Simulation summary

When an O atom (bonded to 2 In and 2 Ga at 1.83 to 2.62 Å) in amorphous In-Ga oxide (In:Ga = 1:2) (defect-free, quenched sample 7) is calculated with HSE06 on r²SCAN geometries (remark: such values missed their lab check; a learned potential made the glass), the quadrupole coupling C_Q of ¹⁷O is -3.46 MHz. When an O atom (bonded to 1 In, 1 Ga and 2 Zn; 2.74 Å from the defect) at two interstitial H from a split H2 (charge 0; as one H on metal and a hydroxyl; the metals nearest to either H are Zn at 1.6 Å, Ga at 2.4 Å, Zn at 2.5 Å, Ga at 2.6 Å and Zn at 2.7 Å) in InGaZnO4 in a low-density amorphous state at 5.53 g/cm³ is calculated with LAK on r²SCAN geometries (remark: such values missed their lab check; a learned potential made the glass), the quadrupole coupling C_Q of ¹⁷O is -3.03 MHz. We ran LAK on r²SCAN geometries on an O atom (bonded to 2 In and 1 Ga; 3.10 Å from the defect) at interstitial H (charge +1; as a hydroxyl; nearest metals Ga at 2.4 Å, Ga at 2.5 Å, Ga at 2.9 Å, Ga at 2.9 Å and In at 3.4 Å) in amorphous 2:3:1 indium-gallium-zinc oxide (remark: such values missed their lab check; a learned potential made the glass) and found that its quadrupole coupling C_Q of ¹⁷O is 4.31 MHz. We ran DFT-r2SCAN on an O atom (bonded to 1 Ga and 3 Zn; 3.87 Å from the defect) at an O vacancy (charge 0; the missing O was bonded to 1 Ga and 3 Zn; nearest metals Ga at 1.4 Å, Zn at 1.6 Å, Zn at 2.2 Å, Zn at 2.3 Å and Zn at 3.2 Å) in amorphous oxide of Ga and Zn in the atomic ratio 1:2 (remark: such values missed their lab check; a learned potential made the glass) and found that its quadrupole coupling C_Q of ¹⁷O is 3.07 MHz and its field-gradient asymmetry η is 0.73. We ran DFT-r2SCAN on an O atom (bonded to 1 In and 3 Zn; 3.14 Å from the defect) at an O vacancy holding one H (charge +1; as H on metal; the missing O was bonded to 4 Zn; nearest metals Zn at 1.9 Å, Zn at 1.9 Å, Zn at 2.4 Å, Zn at 3.1 Å and Zn at 3.2 Å) in amorphous oxide of In and Zn in the atomic ratio 1:2 (remark: such values missed their lab check; a learned potential made the glass) and found that its quadrupole coupling C_Q of ¹⁷O is 3.22 MHz and its field-gradient asymmetry η is 0.59. We ran DFT-r2SCAN on an O atom (bonded to 1 Ga and 2 Zn; 2.66 Å from the defect) at interstitial H (charge -1; as H on metal; nearest metals Ga at 1.6 Å, Zn at 2.2 Å, Zn at 2.8 Å, Ga at 2.9 Å and Ga at 3.0 Å) in amorphous oxide of Ga and Zn in the atomic ratio 5:1 (remark: such values missed their lab check; a learned potential made the glass; usually not the lowest form at this charge) and found that its quadrupole coupling C_Q of ¹⁷O is 5.61 MHz and its field-gradient asymmetry η is 0.27. We ran HSE06 on r²SCAN geometries on an O atom (bonded to 3 In and 1 Zn; 2.61 Å from the defect) at an O vacancy holding one H (charge -1; as H on metal; the missing O was bonded to 2 In and 1 Ga; nearest metals In at 1.9 Å, In at 2.1 Å, Ga at 2.4 Å, Ga at 3.3 Å and Ga at 3.4 Å) in amorphous In-Ga-Zn oxide (In:Ga:Zn = 3:2:1) (remark: such values missed their lab check; a learned potential made the glass; it may ionize in a larger cell; metals trap two of the electrons, and in HSE06 such forms are almost never as stable as charge +1) and found that its quadrupole coupling C_Q of ¹⁷O is 1.88 MHz. We ran DFT-r2SCAN on an O atom (bonded to 2 In and 2 Zn at 1.97 to 2.32 Å) in amorphous oxide of In and Zn in the atomic ratio 1:1 (undefected host, quenched structure no. 5) (remark: such values missed their lab check; a learned potential made the glass) and found that its quadrupole coupling C_Q of ¹⁷O is 2.81 MHz and its field-gradient asymmetry η is 0.67. When an O atom (bonded to 3 Ga at 1.84 to 1.98 Å) in non-crystalline Ga2O3 (undefected host, quenched structure no. 6) is calculated with HSE06 on r²SCAN geometries (remark: such values missed their lab check; a learned potential made the glass), the quadrupole coupling C_Q of ¹⁷O is 6.66 MHz. When an O atom (bonded to 3 Ga; 2.84 Å from the defect) at an O vacancy (charge +2; the missing O was bonded to 2 Ga and 1 Zn; nearest metals Zn at 1.9 Å, Ga at 2.5 Å, Ga at 2.8 Å, Ga at 2.8 Å and Ga at 3.2 Å) in amorphous oxide of Ga and Zn in the atomic ratio 2:1 is calculated with LAK on r²SCAN geometries (remark: such values missed their lab check; a learned potential made the glass), the quadrupole coupling C_Q of ¹⁷O is 5.70 MHz. When an O atom (bonded to 3 Ga; 2.67 Å from the defect) at an O vacancy (charge +2; the missing O was bonded to 1 In, 2 Ga and 1 Zn; nearest metals Ga at 1.9 Å, Zn at 2.2 Å, In at 2.3 Å, Ga at 2.4 Å and Ga at 3.5 Å) in amorphous In-Ga-Zn oxide (In:Ga:Zn = 1:4:1) is calculated with LAK on r²SCAN geometries (remark: such values missed their lab check; a learned potential made the glass; includes a lasting rearrangement of the glass), the quadrupole coupling C_Q of ¹⁷O is 4.54 MHz. When an O atom (bonded to 2 In and 2 Zn; 3.14 Å from the defect) at an O vacancy holding one H (charge +1; as H on metal; the missing O was bonded to 2 In and 2 Zn; nearest metals Zn at 1.9 Å, Zn at 2.0 Å, In at 2.2 Å, In at 2.4 Å and Ga at 3.3 Å) in amorphous 5:1:3 indium-gallium-zinc oxide is calculated with HSE06 on r²SCAN geometries (remark: such values missed their lab check; a learned potential made the glass), the quadrupole coupling C_Q of ¹⁷O is 2.53 MHz.